Calculated properties

compound	system	functional	remark	ΔE_B(Al 2p3/2) relative to the substrate line [eV]
clean (0001) face of Al2O3 in the alpha phase	surface Al atom (bonded to 6 O; 0.7 Å below the adsorbate-free surface's top heavy atom) beside reacted HCOOH (split into CHO2 (on Al) and H (on O)), at a coverage of 0.73/nm²	PBEsol ΔSCF on r2SCAN+rVV10 geometries	other products may be lower	0.08